Calculated properties

formula, case, functional, remark, result
a-Si3N4 surface bearing 4.3 NH2 groups and 4.3 NH groups per nm², "reaction C5HF6O2* + H* → Hhfac at a full inhibitor layer of hexafluoroacetylacetone (enol) (bound by Hhfac + NH2* → C5HO2F6* + NH3; 1.7 per nm²), 1.16 nm² cell", rev-vdW-DF2//r2SCAN+rVV10, r2SCAN+rVV10 missed its lab check on layers' densities and losses; its edge-sharing tetrahedra may be unusually reactive; one patch of a glass that a learned potential made; the slab has a lower form, activation energy Ea 3.54 eV; ΔE_rxn to the adsorbed products 3.11 eV; reaction energy to the separated products 3.77 eV; desorption energy of the gaseous by-product 0.66 eV
AlH2(Me-amd) adsorbed on Al-terminated θ-CuAl2(001), "Me-amd: N,N'-dimethylacetamidinate", detailed balance with unit sticking on optB88-vdW//rev-vdW-DF2, the same calculation in rev-vdW-DF2 missed its lab check on binding energies, base-10 logarithm of the desorption rate constant in s⁻¹ at 200 °C -1.5; base-10 logarithm of the desorption rate constant in s⁻¹ at 300 °C 2.5; base-10 logarithm of the desorption rate constant in s⁻¹ at 400 °C 5.3
gas-phase reaction PH2(nPr) → PH3 + propene, -, transition-state theory on r2SCAN-D4//PBE0-D3(BJ), not checked against measurements, decadic logarithm of k∞ in s⁻¹ at a temperature of 200 °C -16.0; decadic logarithm of k∞ in s⁻¹ at a temperature of 300 °C -10.8; decadic logarithm of k∞ in s⁻¹ at a temperature of 400 °C -7.1
Bi_6 cluster on monolayer WSe2, "lowest form found, unreacted with the surface", r2SCAN+rVV10, this method missed its lab check, "island binding energy per atom with respect to well-separated adatoms (> 0 if bound) 1.80 eV; E_detach (one atom to an isolated adatom) 2.22 eV; average binding energy per atom of the supported cluster, free-atom reference (positive = bound) 2.09 eV; E_frag (4 + 2 atoms, fragments adsorbed) 1.40 eV; E_frag (3 + 3 atoms, fragments adsorbed) 2.40 eV"